[r²SCAN] PbNbS₃ (space group Pma2): relative contribution of sulfur p orbitals to the density of states at the Fermi energy = 51 %